DFT results

Crystal; Symmetry; Case; Theory; Remark; Result
Li2O3Si; #36; neutral missing oxygen atom (VO) (4-fold site), 36-atom supercell; DFT-PBEsol; doubtful: a label or description may not fit the structure that was computed; mean outward shift of the defect site's first shell of neighbours -0.197 Å
CuFHO; #14; zinc incorporated on the copper sublattice (ZnCu), 1 out of 8; vdW-DF-C09; doubtful: it includes the strain energy of another functional's geometry; substitution energy -2.36 eV
Au6Cu3Ga2; P-1; neutral Au vacancy (next to 6 Au, 4 Cu and 2 Ga), 33-atom cell, from the pure elements; MS-B86bl; doubtful: it includes the strain energy of another functional's geometry; formation energy 0.61 eV
NbRbS3; #36; (010)-oriented surface, t_film = 12.2 Å; HSEsol; -; electron affinity 4.62 eV
Al3Hf3PdRh2; #189; (10-10)-oriented surface, t_film = 18.5 Å; hybrid DFT (HSE06); -; work function 4.07 eV
GeSr2Te4; #40; neutral missing tellurium atom (VTe) (site 1 of 3), 28-atom supercell, referenced to the pure elements; DFT-PBEsol; -; formation energy 1.07 eV
Mg2N4SiSn; #4; neutral missing nitrogen atom (VN) (site 1 of 4), 32-atom supercell; ωB97X; doubtful; calculated widest gap near the Fermi level 5.129 eV
TiZn4Zr; #216; lithium incorporated on the zinc sublattice (LiZn), 1 out of 16; DFT-PBEsol; doubtful; net spin moment of the cell 8.611 μB